formula, space group, system, functional, remark, isotropic hyperfine coupling constant of ⁶⁷Zn [MHz], Zn-67 anisotropic HFCC A_dip (A∥ = A_iso + 2A_dip) [MHz]
B4 ZnO, -, "pair made of a H interstitial defect and a vacancy on the Zn sublattice (H_i–V_Zn), charge 0, spin 1/2, about C1 symmetry, nucleus: Zn with 4 O at 1.93 to 2.01 Å, 2.01 Å from the atom with the most spin", DD-PBE0 on HSE06 geometries, the isotropic part lacks core polarization, -18.6, 2.43
InGaZnO4, P2/m, "vacancy on the Ga sublattice (V_Ga), Ga and Zn ordered in rows, charge 0, spin 1/2, about C1 symmetry, nucleus: Zn with 5 O at 1.95 to 2.24 Å, 2.94 Å from the atom with the most spin", r2SCAN on HSE06 geometries, the state is in doubt; the isotropic part lacks core polarization, -8.11, -0.61